DFT results

According to SevenNet-l3i5+D3(BJ) (machine-learned potential), Mg<sub>4</sub>ZnCd<sub>5</sub>Se<sub>8</sub>Te<sub>2</sub> in Cm, monoclinic has a ΔH<sub>mix</sub> relative to Mg<sub>2</sub>Zn<sub>3</sub>Se<sub>4</sub>Te (R3m) and Mg<sub>2</sub>Cd<sub>3</sub>Se<sub>4</sub>Te (R3m) of 2.250 meV per atom.